{"formula": "Cs₂Cu₂GeTe₄", "sg": "Ibam", "xc": "DFT-r2SCAN", "calculated band gap [eV]": 0.59}